DFT results

crystal  space group  case  method  result
LaRh3Ga2  P6/mmm  mercury substitutional on gallium, 8.33% Hg-doped  WC  near-Fermi-level density of states (DOS, window half-width ≈ 0.4 eV) 0.524 states/eV per atom
Zr2Si  I4/mcm  Cd substituting for Si, 12.5% Cd  vdW-DF-cx  near-Fermi-level density of states (DOS, window half-width ≈ 0.4 eV) 0.736 states/eV per atom
Ti2InS  R3m  neutral oxygen interstitial, 28-atom simulation cell  r2SCAN  near-Fermi-level density of states (DOS, window half-width ≈ 0.4 eV) 0.647 states/eV per atom
TiNbCo4Al2  P-4m2  neutral niobium vacancy defect, 32-atom simulation cell  PBEsol  near-Fermi-level density of states (DOS, window half-width ≈ 0.4 eV) 0.762 states/eV per atom
YNbN2  P63/mmc  zirconium substitutional on niobium, substituted fraction x = 1/8  r2SCAN  near-Fermi-level density of states (DOS, window half-width ≈ 0.4 eV) 0.130 states/eV per atom
Ti3VCN3  R3m  oxygen substitutional on nitrogen (site 2 of 3), substituted fraction x = 1/12  HSE06  near-Fermi-level density of states (DOS, window half-width ≈ 0.4 eV) 0.295 states/eV per atom
Mg2Si  Pnma  aluminum substitutional on silicon, substituted fraction x = 1/16  r2SCAN  near-Fermi-level density of states (DOS, window half-width ≈ 0.4 eV) 0.210 states/eV per atom
HfZrTi3N5  R3m  -  MS-PBEl  near-Fermi-level density of states (DOS, window half-width ≈ 0.4 eV) 0.373 states/eV per atom
Zr2O  P42/mnm  -  r2SCAN  near-Fermi-level density of states (DOS, window half-width ≈ 0.4 eV) 0.514 states/eV per atom
MgLaAg2  P63/mmc  -  HSE06  near-Fermi-level density of states (DOS, window half-width ≈ 0.4 eV) 0.609 states/eV per atom
GdAg2  I4/mmm  -  PBEsol  near-Fermi-level density of states (DOS, window half-width ≈ 0.4 eV) 1.125 states/eV per atom; near-E_F spin polarization -59.17 %; highest spin moment of any atom 7.017 μ_B
Sc2Si3  Fdd2  -  rev-vdW-DF2  near-Fermi-level density of states (DOS, window half-width ≈ 0.4 eV) 0.392 states/eV per atom
MgSc3Pt2  Pmc21  -  HSE06  near-Fermi-level density of states (DOS, window half-width ≈ 0.4 eV) 0.650 states/eV per atom
SrAg2Zn  R-3m  neutral C interstitial, 32-atom cell  HISS  near-Fermi-level density of states (DOS, window half-width ≈ 0.4 eV) 0.385 states/eV per atom
Fe2CoPt3  P4/mmm  nickel substitutional on iron (site 2 of 2), 25% Ni-doped  PBEsol  near-Fermi-level density of states (DOS, window half-width ≈ 0.4 eV) 1.081 states/eV per atom; near-E_F spin polarization -36.13 %; total magnetization of the cell 14.76 μ_B; highest spin moment of any atom 2.875 μ_B
B2 YAl  -  -  HSE03  near-Fermi-level density of states (DOS, window half-width ≈ 0.4 eV) 0.351 states/eV per atom